crystal  symmetry  method  volume [Å³ per atom]
Sr$_3$MnTa$_2$O$_9$  #164  PBE+U  13.7